At the r2SCAN molecular dynamics level, the recoil ejection of NH3 from the surface of reconstructed NH2- and NH-terminated amorphous Si3N4 surface with 3.4 HCl/nm² added (1.16 nm² cell, 0 K, one simulation of a 4.206 eV kick along the outward normal to the whole NH3 unit, which is anchored by 1 N-Si bond and whose N sits 2.00 Å below the top atom) (remark: may be off, as the trajectory didn't conserve energy well; a learned potential made the glass) shows a kinetic energy of the NH3 along the normal (at 125.02 fs) of 0.27 eV.